DFT results

Calculations on Y3Mg3CuAgAl in P-6 with r²SCAN yield a plasma frequency of 3.43 eV, a rms Fermi velocity of 3.83 ×10⁵ m/s, a resistivity times mean free path of 17.1 ×10⁻¹⁶ Ω m², a lowest plasma frequency of 2.46 eV, a highest plasma frequency of 4.80 eV and a resistivity times mean free path along best axis of 9.17 ×10⁻¹⁶ Ω m².
With HSE06, we obtain for Ca4Hf4O11 in Pm a calculated least direct gap of 1.52 eV, a calculated band gap with spin-orbit coupling of 1.52 eV and a calculated least direct gap with spin-orbit coupling of 1.52 eV.